crystal  system  method  remark  result
NF₃ adsorbate on 4H-SiC(0001) with a complete Si–OH termination layer  coverage 1.02 per nm², intact  r²SCAN+rVV10  an idealized termination  Q_Bader(adsorbate), net 0.00 e; adsorption-induced change in vacuum level, ΔE_vac 0.04 eV
ZnMe2 adsorbed on Si(100)-(2×1), with one OH and one H on each dimer, and every OH on the same side of the row  coverage 0.85 per nm², intact  r²SCAN+rVV10  -  Q_Bader(adsorbate), net 0.01 e; adsorption-induced change in vacuum level, ΔE_vac 0.24 eV
NH3 adsorbed on Mo(110) precovered with 1.7 (CH3)3CN per nm²  1.75 nm² cell  rev-vdW-DF2  -  adsorbate net charge from Bader charge analysis 0.04 e; change in surface work function after adsorption -0.30 eV; highest-frequency harmonic mode of the adsorbate 3428 1/cm
CH on O/Rh(211) at an O precoverage of 16.9 atoms/nm²  1.07 nm² cell  rev-vdW-DF2  the surface itself rearranges; an adsorbed state may be short-lived; the layer has a lower arrangement that the search missed; may include a further rebuilding of the surface; the layer is metastable  adsorbate net charge from Bader charge analysis -0.16 e; change in surface work function after adsorption -0.31 eV; highest-frequency harmonic mode of the adsorbate 2970 1/cm
HF adsorbed on single-layer WSe₂ without a substrate  coverage 0.66 per nm², intact  r²SCAN+rVV10  -  Q_Bader(adsorbate), net -0.04 e; adsorption-induced change in vacuum level, ΔE_vac 0.35 eV
CH3CH2C(O)CHCCHC adsorbed on Ru(0001)  -  rev-vdW-DF2  -  adsorbate net charge from Bader charge analysis -1.21 e; ΔWF on adsorption, 1.02 nm² per adsorbate -0.77 eV; highest-frequency harmonic mode of the adsorbate 3022 1/cm
Pt(cyclo[C(CH2)CHCHCHCH])(CH3)3 adsorbed on Si-terminated PtSi(011) (axes b < a < c)  -  rev-vdW-DF2  a pose with a barely broken bond is lower; some starts fell apart, so it may be short-lived  adsorbate net charge from Bader charge analysis -0.56 e; ΔWF on adsorption, 1.58 nm² per adsorbate -1.04 eV; highest-frequency harmonic mode of the adsorbate 3135 1/cm
Si(OEt)4 adsorbed on hydroxylated α-Al2O3(0001), with 15.3 bridging OH per nm²  coverage 0.73 per nm², intact  r²SCAN+rVV10  -  Q_Bader(adsorbate), net 0.00 e; adsorption-induced change in vacuum level, ΔE_vac -0.26 eV
O₂ on (111)-oriented iridium with a preadsorbed MeCp density of 1.9 × 10¹⁴ cm⁻²  1.61 nm² cell  rev-vdW-DF2  -  adsorbate net charge from Bader charge analysis -0.80 e; change in surface work function after adsorption 0.15 eV; highest-frequency harmonic mode of the adsorbate 650 1/cm
MoF2 adsorbed on Si-terminated Mo3Si(110)  -  rev-vdW-DF2  -  adsorbate net charge from Bader charge analysis -0.10 e; ΔWF on adsorption, 1.35 nm² per adsorbate 0.55 eV; highest-frequency harmonic mode of the adsorbate 577 1/cm
atomic H adsorbed on fluorinated wurtzite ZnO(10-10), with 11.9 F per nm²  coverage 0.75 per nm²  r²SCAN+rVV10  a self-trapped state could be lower; the gap nearly closes, so it's sensitive to the cell and method; the surface is metastable, as it has a lower form; a bond of the surface opens  Q_Bader(adsorbate), net 0.60 e; adsorption-induced change in vacuum level, ΔE_vac -0.71 eV; adsorbate magnetic moment, Hirshfeld spin analysis, magnitude 0.00 μ_B
ZnEt2 adsorbed on bare GaAs(110)  coverage 0.74 per nm², intact  r²SCAN+rVV10  at best metastable, as a reacted form is lower in r2SCAN+rVV10  Q_Bader(adsorbate), net -0.01 e; adsorption-induced change in vacuum level, ΔE_vac -0.29 eV
MoH2Cp adsorbed on Si-terminated tetragonal MoSi2(112)  -  rev-vdW-DF2  some starts fell apart, so it may be short-lived  adsorbate net charge from Bader charge analysis -0.18 e; ΔWF on adsorption, 1.24 nm² per adsorbate -0.86 eV; highest-frequency harmonic mode of the adsorbate 3151 1/cm
SiH2N(C(CH3)(NCH(CH3)2))(CH(CH3)2) adsorbed on Cu(111)  -  rev-vdW-DF2  -  adsorbate net charge from Bader charge analysis -0.01 e; ΔWF on adsorption, 1.41 nm² per adsorbate -1.09 eV; highest-frequency harmonic mode of the adsorbate 3099 1/cm
adsorbed CHF₃ on the distorted bare c-TaN(100) surface  coverage 0.65 per nm², intact  r²SCAN+rVV10  the thin slab distorts; the surface is metastable, as it has a lower form  Q_Bader(adsorbate), net -0.04 e; Φ(with adsorbate) − Φ(without adsorbate) -0.13 eV
HNMe2 adsorbed on bare β-Si3N4(0001)  coverage 0.67 per nm², intact  r²SCAN+rVV10  the surface is metastable, as it has a lower form  Q_Bader(adsorbate), net -0.01 e; adsorption-induced change in vacuum level, ΔE_vac -0.83 eV